According to MACE-MPA-0 (machine-learned potential), ZrW₂TaSe₅S₃ (#6) (remark: doubtful: it includes the strain energy of another functional's geometry) has an enthalpy of mixing ΔH_mix from the Pmm2 end members TaW₂ZrS₈ and TaW₂ZrSe₈ of 0.999 meV per atom.